First-principles data

We ran MACE-MPA-0 (machine-learned potential) on Nd1 Se1 in Fm3̄m (lattice parameters set to NdTe values) and found that its bulk modulus K is 28 GPa.
When In1 Nb1 O6 Pb2 in Amm2 is calculated with r2SCAN (remark: doubtful), the conduction-band effective mass is 0.91 mₑ.
We ran PBEsol on As1 Mg1 Na1 in P4/nmm (ε_[100] = -1%, uniaxial) (remark: doubtful) and found that its total (electronic + ionic) dielectric constant is 16.6.
When MoSbS3 in P3m1 is calculated with LDA, the electronic density of states near the Fermi level (within about 0.2 eV) is 0.523 states/eV per atom.
We ran MACE-MPA-0 (machine-learned potential) on ordered Ba₀.₅Sr₀.₅CuO₂ in Amm2 (remark: without LO-TO splitting) and found that its highest Γ-point phonon frequency is 557 cm^-1.
When As2 Cd1 in I4₁22 is calculated with HSE06@PBE, the theoretical minimum direct band gap is 1.417 eV.
When a 2D sheet of ordered Mo₀.₂₅W₀.₇₅Se₂ is calculated with LAK, the ionization potential is 5.33 eV.
We ran PET-MAD-S 1.6 (machine-learned potential) on NaCl-type LaAs (-1.5% biaxial strain in (110), no Poisson relaxation) and found that its strain energy is 6.523 meV atom⁻¹ and its average of the two in-plane principal stresses (tension taken as positive) is -2.445 GPa.